Simulation summary

Rh(hfac)(CO)₂* → Rh(hfac)(CO)* + CO* on Rh(111) with 15.9 Zn atoms nm⁻² preadsorbed, 1.57 nm² cell, hfac: hexafluoroacetylacetonate; RPBE//rev-vdW-DF2 (remark: the barrier may be too high, as the path starts above the reactants' lowest state; the reactant is unbound in this method, so this means little); transition-state energy relative to the adsorbed reactant 0.27 eV